DFT results

Crystal & Space group & Case & Method & Remark & Electron affinity [eV] \\
\hline
Ga2 Se1 Te1 & No. 156 & sheet, 2 ML & PBE+D3(BJ) & doubtful & 3.9 \\
(100)-oriented Al1 Cu3 In2 O6 surface & No. 12 & slab thickness = 21.1 Å & PBEsol & - & 5.5 \\
GeSi2N4 & P21/m & (010) surface, 4.4 Å film & PBE & - & 5.3 \\
MoSeTe & P63mc & sheet, 1 layer & PBE+D3(BJ) & doubtful & 3.4 \\